- 4H-SiC (space group P63mc), B on Si's site next to F on C's site, 4H polytype, charge +1, spin 1/2, on the hexagonal site of Si and the quasi-cubic site of C, about C1 symmetry, nucleus: F with 2 Si at 1.83 to 1.85 Å, part of the defect, 2.57 Å from the atom with the most spin: DD-PBE0 on HSE06 geometries (remark: this charge is never the stable one) isotropic part of the fluorine-19 hyperfine coupling 1457 MHz, anisotropic ¹⁹F hyperfine constant b (A∥ = a + 2b) 48.8 MHz, Voronoi spin population of the atom 0.105 electrons
- HfO2 (hafnium oxide) (space group Pca2_1, no. 29), defect pair of a substitutional F impurity at the O site and H at an interstitial site, charge -1, spin 1/2, on the O site with 3 Hf at a mean 2.10 Å, about C1 symmetry, nucleus: F with 1 H at 2.09 Å and 4 Hf at 2.09 to 2.67 Å, part of the defect, 2.54 Å from the atom with the most spin: PBEsol on HSE06 geometries (remark: this charge is never the stable one; the electron may be partly the host's own; in a test radical the isotropic part was over 25% off the all-electron value) isotropic part of the fluorine-19 hyperfine coupling 51.9 MHz, anisotropic ¹⁹F hyperfine constant b (A∥ = a + 2b) 19.1 MHz
- tetragonal strontium titanate (space group I4/mcm, no. 140), defect pair of a substitutional F impurity at the O site and a substitutional Mg impurity at the Ti site, charge 0, spin 1/2, on the O site with 4 Sr and 2 Ti at a mean 2.49 Å, about C1 symmetry, nucleus: F with 1 Mg at 2.02 Å, 1 Ti at 2.13 Å and 2 Sr at 2.63 Å, part of the defect, 2.84 Å from the atom with the most spin: HSE06 (remark: this charge is never the stable one; some of the distortion may be the host's own; in a test radical the isotropic part was over 25% off the all-electron value) isotropic part of the fluorine-19 hyperfine coupling -6.93 MHz, anisotropic ¹⁹F hyperfine constant b (A∥ = a + 2b) 1.68 MHz
- wurtzite gallium nitride (space group P6_3mc, no. 186), defect pair of a substitutional Mn impurity at the Ga site and F at an interstitial site, charge +1, spin 1, about Cs symmetry, nucleus: F with 1 Mn at 1.85 Å and 2 Ga at 2.03 Å, part of the defect, 1.85 Å from the atom with the most spin: HSE06 (remark: may be spin-contaminated; in a test radical the isotropic part was over 25% off the all-electron value) isotropic part of the fluorine-19 hyperfine coupling 20.3 MHz, anisotropic ¹⁹F hyperfine constant b (A∥ = a + 2b) -8.35 MHz
- monoclinic ZrO2 (space group P21/c), F on O's site next to Ga on Zr's site, charge +1, spin 1/2, on the O site with 3 Zr at a mean 2.09 Å, about C1 symmetry, nucleus: F with 2 Zr at 2.10 to 2.12 Å and 1 Ga at 2.40 Å, part of the defect, 2.78 Å from the atom with the most spin: DD-PBE0 on HSE06 geometries (remark: a lower, rearranged state exists) isotropic part of the fluorine-19 hyperfine coupling -3.47 MHz, anisotropic ¹⁹F hyperfine constant b (A∥ = a + 2b) 4.18 MHz, Voronoi spin population of the atom 0.000 electrons
- α-alumina, defect pair of a substitutional C impurity at the O site and a substitutional F impurity at the O site, charge 0, spin 1/2, about C1 symmetry, nucleus: F with 2 Al at 1.84 to 1.90 Å, part of the defect, 2.71 Å from the atom with the most spin: r²SCAN on HSE06 geometries (remark: in a test radical the isotropic part was over 25% off the all-electron value) isotropic part of the fluorine-19 hyperfine coupling -10.3 MHz, anisotropic ¹⁹F hyperfine constant b (A∥ = a + 2b) 4.68 MHz